Calculated properties

1T-NbS2 in #164, point defect Va_S⁰, at the S-rich extreme by r2SCAN+rVV10 => ΔEf 1.9 eV
Hg2GeSiP4 in I-4, (001) surface, ending in half a plane of P over HgGe, from the bulk band edges by r²SCAN => conduction band minimum below the vacuum level 4.3 eV
VO2 in P4/ncc, (110) surface, ending in 2 O over VO by r2SCAN+U => surface energy γ 0.8 J/m^2
(100) MgV4O10·4H2O surface in #2, O-terminated, with H beneath, from the bulk band edges by r2SCAN+U => conduction band minimum below the vacuum level 4.8 eV
SrNb2O6 in P21/c, (001) surface, ending in 2 O over Sr by r²SCAN => outward relaxation of surface O atoms relative to the slab center 0.06 Å
scheelite-type CaMoO4 in I41/a, Li on Ca's site by r2SCAN with HSE06 band edges => donor level (0/+) above Ev 0.92 eV, donor level (0/+) below Ec 3.97 eV, acceptor level (-/0) above Ev 0.94 eV, acceptor level (-/0) below Ec 3.94 eV
BiCa2GaO6 in #14, point defect Va_O, Wyck. 4e, frac. coords [0.26, 0.7, 0.05] by r2SCAN with HSE06 band edges (remark: further charges may be stable) => ZPL for capture of a valence-band hole (initial charge state +1) 1.85 eV, lattice relaxation energy for hole capture by the +1 charge state 0.92 eV, average phonon energy for hole capture in charge state +1 44 meV, Huang–Rhys factor S (lower bound, hole capture, q = +1) 21.1, classical nonradiative hole-trapping barrier (defect charge +1 before capture) 0.24 eV, peak photon energy emitted if hole capture by the +1 charge state is radiative 0.93 eV
AgInGa4Te8 in C2, (100) surface, ending in Te (out of GaTe2) over GaTe (out of GaTe2) and Te, from the bulk band edges by r2SCAN+rVV10 => ionisation energy 5.3 eV
(001) Ag3Sb surface in #59, AgSb-terminated, with 2 Ag beneath by r²SCAN => outward relaxation of surface Ag atoms relative to the slab center -0.17 Å, outward relaxation of surface Sb atoms relative to the slab center 0.07 Å
calcite-type CO3Zn, point defect H_i by r2SCAN with HSE06 band edges => transition level (-/+) above Ev 3.23 eV, transition level (-/+) below Ec 2.60 eV
cubic diamond (C), Si_C-As_C complex by HSE06 => total magnetization for charge state q = +1 0 μB, total magnetization for charge state q = -1 0 μB
(010) BaO8Si2U surface in #63, O-terminated, with Ba beneath by r²SCAN => computed surface gap 1.90 eV
BeGeP2 in I-42d, Ge vacancy, in the growth that favours it most by r2SCAN with HSE06 band edges (remark: further charges may be stable) => charge-state +2 formation energy (EF at the VB maximum) 1.81 eV, charge-state +1 formation energy (EF at the VB maximum) 1.87 eV, charge-state 0 formation energy (EF at the VB maximum) 2.27 eV, charge-state -2 formation energy (EF at the VB maximum) 6.26 eV, charge-state -3 formation energy (EF at the VB maximum) 7.94 eV
MoO3 in #33, point defect Li_i by HSE06 => donor level (0/+) above Ev 3.06 eV, donor level (0/+) below Ec 0.02 eV
CScY in #12 by r2SCAN+rVV10 => computed monolayer band gap 0.00 eV
Zn2TeSe in P-4m2, Te on Zn's site by DD-RSH-CAM (remark: further charges may be stable) => double donor level (+/2+) above Ev 0.35 eV, double donor level (+/2+) below Ec 2.09 eV, donor level (0/+) above Ev 0.76 eV, donor level (0/+) below Ec 1.67 eV, transition level (2-/0) above Ev 1.83 eV, transition level (2-/0) below Ec 0.60 eV